{"formula": "reaction Co(iPr-amd)2(g) + 4 SiH3Cl(g) → CoSi2(s) + 2 CH3CCH(g) + 2 SiCl2(g) + 4 CH3CN(g) + C2H4(g) + 11 H2(g)", "case": "iPr-amd: N,N'-diisopropylacetamidinate", "xc": "rev-vdW-DF2", "remark": "this method missed its lab check, putting depositions too far uphill", "electronic reaction energy [eV]": 11.21, "reaction free energy with each gas at 1 bar (200 °C) [eV]": -0.96, "reaction free energy with each gas at 1 bar (300 °C) [eV]": -3.09, "reaction free energy with each gas at 1 bar (400 °C) [eV]": -5.23}
{"formula": "reaction 3 Rh(CH2CHCH2)(CO)2(g) + 8 SiH2I2(g) → Rh3Si4(s) + 4 SiI4(g) + 3 CH3CHCH2(g) + 6 CO(g) + 13/2 H2(g)", "xc": "rev-vdW-DF2", "remark": "this method missed its lab check, putting depositions too far uphill", "electronic reaction energy [eV]": -3.64, "reaction free energy with each gas at 1 bar (200 °C) [eV]": -8.23, "reaction free energy with each gas at 1 bar (300 °C) [eV]": -9.13, "reaction free energy with each gas at 1 bar (400 °C) [eV]": -10.02}
{"formula": "reaction MoO2(acac)2(g) + 4 NH3(g) → Mo(s) + 4 HCN(g) + 6 CO(g) + 11 H2(g)", "case": "acac: acetylacetonate", "xc": "optB88-vdW//rev-vdW-DF2", "remark": "this method missed its lab check, putting depositions too far uphill", "electronic reaction energy [eV]": 18.55, "reaction free energy with each gas at 1 bar (200 °C) [eV]": 5.08, "reaction free energy with each gas at 1 bar (300 °C) [eV]": 2.86, "reaction free energy with each gas at 1 bar (400 °C) [eV]": 0.63}
{"formula": "reaction Ir(CH2CHCH2)3(g) + 3/2 H2(g) → Ir(s) + 3 CH3CHCH2(g)", "xc": "optB88-vdW//rev-vdW-DF2", "remark": "this method missed its lab check, putting depositions too far uphill", "electronic reaction energy [eV]": -2.28, "reaction free energy with each gas at 1 bar (200 °C) [eV]": -2.97, "reaction free energy with each gas at 1 bar (300 °C) [eV]": -3.16, "reaction free energy with each gas at 1 bar (400 °C) [eV]": -3.34}